Simulation summary

When the gas-phase addition MoO2F2 + SiH4 → Mo(SiH3O)(OH)F2 is calculated with ωB97X-D3(BJ), the q_Hirshfeld(Mo) in the product is 0.94 e and the q_Hirshfeld(Si) in the product is 0.39 e.

When the gas-phase reaction MoOCl4 + cyclo[OSiH2OSiH2OSiH2OSiH2] → MoO(OSiH2OSiH2OSiH2OSiH2Cl)Cl3 (second reactant: a molecular model of a siloxane ring of four Si; surface modeled: silica) is calculated with ωB97X-D3(BJ) (remark: the new group bends back onto the metal, which a surface may not allow), the q_Hirshfeld(Mo) in the product is 0.88 e and the reaction-centre Si charge in the product by Hirshfeld partitioning is 0.42 e.